Computed values

| Crystal | Case | Method | Remark | Result |
|---|---|---|---|---|
| amorphous GaZnO_x (Ga/Zn = 1/2) | Zn atom (bonded to 4 O at 1.87 to 2.09 Å) (the lower in coupling of 2 such), pristine, quenched model 3 | LAK on r2SCAN geometries | such values missed their lab check; a learned potential made the glass; the sign means little, as η is near 1 | ⁶⁷Zn C_Q 20.9 MHz |
| antipolar orthorhombic (Pbca) Hf0.25Zr0.75O2 doped with 12.5 cat.% Al, charge-compensated by oxygen vacancies on 3.12% of the O sites | zero pressure, one Zr21Hf7Al4O62 SQS | r2SCAN+rVV10 | - | average volume per cation 32.65 Å3 |
| HfO2/SiO2/Si(001) | O vacancy (charge +2; 0.1 Å into the amorphous HfO2 from the SiO2/HfO2 interface nearest the channel's upper face; nearest its centre are O at 0.7 Å, Hf at 2.2 Å and Hf at 2.3 Å) in a stack | PBEsol on HSE06 geometries | atoms' shifts narrowly missed their lab check; one small model of the interface; includes a wider rearrangement of the stack; atoms move off their sites | initial-state O 1s XPS shift produced by the defect at a single atomic site 3.2 Å from its center 0.34 eV; initial-state O 1s XPS shift produced by the defect at a single atomic site 3.3 Å from its center 0.37 eV; initial-state Si 2p XPS shift produced by the defect at a single atomic site 3.4 Å from its center 0.26 eV; initial-state O 1s XPS shift produced by the defect at a single atomic site 3.6 Å from its center 0.08 eV |
| F on O's site in amorphous InGaZnO4 of low density (4.75 g/cm³) | at an O site originally bonded to Ga at 1.88 Å, In at 2.10 Å, In at 2.22 Å, Zn at 2.47 Å | HSE06 (relaxed in HSE06) | a learned potential made the glass; not checked against measurements; one site in one model; may include the glass's own relaxation; includes a lasting rearrangement of the glass; a lower form of another sort isn't counted | transition level ε(+/-) measured down from the CBM -0.06 eV |